Simulation summary

PBEsol + Boltzmann transport with a constant mean free path predicts that La$_7$Ni$_3$ in P6$_3$mc (relaxed using the r2SCAN functional) (remark: the same calculation in r2SCAN missed its lab check) has an apparent carrier density from the size of the mean Hall coefficient at 295 K of 1.76 ×10²² cm⁻³ and a Hall mobility at 295 K per nm of mean free path of 1.20 cm²/(V s).
r2SCAN + Boltzmann transport with a constant mean free path gives PdSb$_2$ in Pa$\bar{3}$ (relaxed using the r2SCAN functional) (remark: this method missed its lab check; the bands' parts of the mean Hall coefficient nearly cancel, so unequal scattering could change even its sign) an apparent carrier density from the size of the mean Hall coefficient at 295 K of 0.849 ×10²² cm⁻³ and a Hall mobility at 295 K per nm of mean free path of 2.40 cm²/(V s).